Computed values

When the (102) face of orthorhombic (NO)(BF₄) (nitrosyl fluoroborate) (P2₁2₁2₁, orthorhombic) is calculated with r2SCAN+D3, the surface energy is 0.3 J/m².

When the (100) surface of BiIrTe (P213) is calculated with r2SCAN+rVV10, the surface energy is 1.1 J/m².

We ran DFT (r2SCAN) on the (311) face of rock salt vanadium monohydride and found that its surface energy is 1.8 J/m².

When the (001) surface of SrBiHfO4 (I4mm) is calculated with DFT (r2SCAN) (remark: perhaps lowered by a distortion), the surface energy is 0.5 J/m².

We ran DFT (r2SCAN) on the (10-1) face of monoclinic Sr₂PbNbO₆ (P2₁/c, monoclinic) (remark: perhaps lowered by a distortion) and found that its surface energy is 0.4 J/m².

We ran r2SCAN+rVV10 on the (001) face of monoclinic KGaS₂ (potassium gallium disulfide) (C2/c, monoclinic) and found that its surface energy is 0.4 J/m².

When the (21-30) face of hexagonal CaCu₄Au (P-6m2, hexagonal) is calculated with DFT (r2SCAN), the surface energy is 1.3 J/m².

When the (100) face of tetragonal Cs₂MgHfO₄ (I-4, tetragonal) is calculated with DFT (r2SCAN), the surface energy is 0.6 J/m².

When the (0001) surface of LuAl4C3N (P3m1) is calculated with DFT (r2SCAN) (remark: may be polar), the surface energy is 1.7 J/m².

When the (110) face of double perovskite K₂NaAlH₆ is calculated with r2SCAN+rVV10, the surface energy is 0.6 J/m².

We ran DFT (r2SCAN) on the (010) surface of PtSnSe (Pca21) and found that its surface energy is 0.6 J/m².

We ran DFT (r2SCAN) on the (211) face of cubic Nb₆IrSi (Pm-3, cubic) and found that its surface energy is 2.4 J/m².

When the (001) surface of Cs2CdGeTe4 (C2) is calculated with r2SCAN+rVV10, the surface energy is 0.1 J/m².

We ran r2SCAN+rVV10 on the (001) face of tetragonal AgHg₂InS₄ (I-42m, tetragonal) and found that its surface energy is 0.3 J/m².

We ran r2SCAN+rVV10 on the (011) surface of K3VO4 (Pnma) and found that its surface energy is 0.4 J/m².

When the (010) face of orthorhombic ordered In₀.₂Al₀.₈N (Cmc2₁, orthorhombic) is calculated with r2SCAN+rVV10, the surface energy is 2.3 J/m².

We ran DFT (r2SCAN) on the (211) surface of PtBe2Al (Fm-3m) and found that its surface energy is 1.3 J/m².

When the (100) face of orthorhombic KBa₃AgHgSb₂ (Pmm2, orthorhombic) is calculated with DFT (r2SCAN) (remark: may be polar), the surface energy is 0.5 J/m².

We ran DFT (r2SCAN) on the (102) face of orthorhombic TiTaB₂ (Pmc2₁, orthorhombic) and found that its surface energy is 3.3 J/m².

When the (001) surface of Mg6Nb2Zn (P4/nmm) is calculated with r2SCAN+rVV10, the surface energy is 0.8 J/m².

When the (101) surface of InSn2Br5 (I4/mcm) is calculated with r2SCAN+rVV10, the surface energy is 0.2 J/m².

We ran DFT (r2SCAN) on the (30-31) surface of RbAg3Au2 (P6/mmm) and found that its surface energy is 0.7 J/m².

We ran DFT (r2SCAN) on the (113) face of tetragonal ZrNbAl₆ (P4/mmm, tetragonal) and found that its surface energy is 1.9 J/m².

When the (001) surface of Pr5W10Si10C3 (Cmmm) is calculated with DFT (r2SCAN), the surface energy is 1.7 J/m².

When the (102) face of tetragonal ordered Hg₀.₂₅Cd₀.₇₅Se (I-42m, tetragonal) is calculated with r2SCAN+rVV10, the surface energy is 0.4 J/m².

When the (0001) face of rhombohedral FeCr₃O₆ (R3, rhombohedral) is calculated with r2SCAN+U, the surface energy is 1.6 J/m².

We ran r2SCAN+rVV10 on the (01-12) face of rhombohedral ordered RbBr₀.₅Cl₂.₅ (R-3m, rhombohedral) and found that its surface energy is 0.3 J/m².

When the (110) surface of Be2InGa3Sn2As8 (P-4) is calculated with DFT (r2SCAN) (remark: may be polar), the surface energy is 0.8 J/m².

We ran DFT (r2SCAN) on the (113) surface of FeNi3B2 (Fmm2) and found that its surface energy is 2.3 J/m².

We ran r2SCAN+U on the (110) face of monoclinic Ca₃WO₆ (tricalcium tungstate) (Pc, monoclinic) and found that its surface energy is 1.1 J/m².

When the (10-13) face of wurtzite indium monoantimonide is calculated with DFT (r2SCAN), the surface energy is 0.5 J/m².

We ran DFT (r2SCAN) on the (103) face of tetragonal Ac₂Rh₃PdGe₄ (P-4m2, tetragonal) and found that its surface energy is 1.0 J/m².